DFT results

optB88-vdW//rev-vdW-DF2 run on CCHCHCCHC adsorbed on the Co(0001) surface (remark: the same calculation in rev-vdW-DF2 missed its lab check) finished: formation energy (against CH4(g) and H2(g)) = 7.12 eV
HSE06 on r2SCAN+rVV10 geometries run on TiO2 in the anatase structure, (112) epitaxial film at a biaxial misfit strain of -2%, C2/c phase (remark: not checked against measurements) finished: theoretical band gap = 3.66 eV
HSE06 on r2SCAN geometries run on amorphous In-Ga-Zn-O (In:Ga:Zn = 5:1:3), O atom (bonded to 3 In and 1 Ga; to 2 In and 1 Ga without the defect; 2.98 Å from the defect) at an O vacancy (charge 0; the missing O was bonded to 3 In and 1 Ga; nearest metals In at 2.0 Å, In at 2.1 Å, In at 2.3 Å, Ga at 2.6 Å and In at 3.5 Å) (remark: such values missed their lab check; a learned potential made the glass; it may ionize in a larger cell) finished: quadrupole coupling C_Q of ¹⁷O = -3.15 MHz
LDA on r2SCAN+rVV10 geometries run on short-circuited W(110)/HfO2(100)/W(110) capacitor with a tetragonal (P42/nmc) film, 8 cation planes thick, clamped to the polar phase's lattice, pseudocubic indices, fourfold axis in the plane along the polar phase's long axis, bcc W strained to fit the film, abrupt single-domain model (remark: not checked against measurements) finished: out-of-plane electric field in the film (magnitude) = 0.1 MV/cm
r2SCAN ΔSCF on r2SCAN+rVV10 geometries run on (101) surface of α-cristobalite SiO2 with a single-silanol density of 4.9 nm⁻², C atom (in C11H24N3Zr; bonded to 3 H and N; one of 6 alike) of reacted ZrCp(NMe2)3 (turned into C11H24N3Zr (with H from the slab, on O)), at a coverage of 0.61/nm² (remark: not checked against measurements; other products may be lower) finished: core-level C 1s binding-energy shift (relative to C bonded to 3 H and N in gaseous ZrCp(NMe2)3) = 0.44 eV, initial-state part of the C 1s shift (relative to C bonded to 3 H and N in gaseous ZrCp(NMe2)3) = 1.05 eV, final-state (screening) part of the C 1s shift (relative to C bonded to 3 H and N in gaseous ZrCp(NMe2)3) = -0.61 eV
ωB97M-V//PBE0-D3(BJ) run on gas-phase reaction CuCp(NH3) → CuCp + NH3 (remark: this method missed its lab check) finished: bond dissociation enthalpy at 298 K = 137.0 kJ/mol, Gibbs energy of reaction at 298 K and 1 bar = 107 kJ/mol, Gibbs energy of reaction at 500 K and 1 bar = 84 kJ/mol, Gibbs energy of reaction at 700 K and 1 bar = 61 kJ/mol
DFT (r2SCAN) run on BaOs2P2 in No. 139, r2SCAN-optimized geometry finished: ballistic conductance per area (across the (001) plane) = 0.190 ×10¹⁵ S/m², ballistic conductance per area (across the (100) plane) = 0.371 ×10¹⁵ S/m², ballistic conductance per area (across the (110) plane) = 0.358 ×10¹⁵ S/m², ballistic conductance per area (across the (101) plane) = 0.359 ×10¹⁵ S/m², ballistic conductance per area (across the (111) plane) = 0.352 ×10¹⁵ S/m²
r2SCAN+SOC + Boltzmann transport with a constant relaxation time run on Ni2NbAl in Fm-3m, r2SCAN structure (remark: the same calculation in r2SCAN missed its lab check on Hall coefficients for a constant mean free path; the lattice has imaginary phonons at 295 K in one or more functionals) finished: ordinary weak-field Hall coefficient at 295 K (negative if electron-like) = 1.42 ×10⁻¹⁰ m³/C
hybrid DFT (HSE06) run on wurtzite Al0.67Sc0.33N alloyed with Lu at 12.5% of the cation sites, σ = 0, monodomain, single SQS configuration, Al26Sc16Lu6N48 (remark: not checked against measurements) finished: piezoelectric constant e33 = 2.95 C/m², piezoelectric constant e31 = -0.79 C/m², piezoelectric constant e15 = -0.19 C/m², piezoelectric constant e31,f of a clamped film = -3.08 C/m²
LAK + Landauer transport run on Al-decorated (10-13)[1-210] symmetric tilt grain boundary in hcp Ru, replacing Ru, 4.5 solute atoms per nm² (remark: the same calculation in r2SCAN missed its lab check on pure metals' clean boundaries; may not be converged) finished: specific resistance added to the clean boundary's = 0.337 fΩ m², specific resistance = 0.655 fΩ m², mean electron reflection probability = 53.7 %, Landauer conductance per area = 0.8190 ×10¹⁵ S/m²
r2SCAN+rVV10 run on amorphous SiO2 network averaging 1/6 OH group per Si atom (model stoichiometry Si36O75H6), one H2 molecule, at one cell's bottleneck, in a ring of 9 Si and 9 O atoms, centred 1.75 Å from the nearest atom of the undisturbed glass, closest contact H to H 2.06 Å, at the transition state (remark: the glass is a bond-switching model) finished: Bader charge of the molecule = 0.01 e, bond length in the molecule = 0.740 Å, largest displacement of an atom of the glass = 0.49 Å, strain energy of the glass = 0.11 eV
harmonic transition-state theory on optB88-vdW//rev-vdW-DF2 run on reaction cyclo[C(CH2CH3)CH2CH2CHCH]* → EtCpH* + H* on Rh(111), EtCpH: 1-ethylcyclopentadiene (remark: the same calculation in rev-vdW-DF2 missed its lab check on barriers) finished: log10 of the forward rate constant in s⁻¹ (200 °C) = 9.3, log10 of the forward rate constant in s⁻¹ (300 °C) = 9.9, log10 of the forward rate constant in s⁻¹ (400 °C) = 10.3, log10 of the backward rate constant in s⁻¹ (300 °C, per site at unit coverages) = 6.3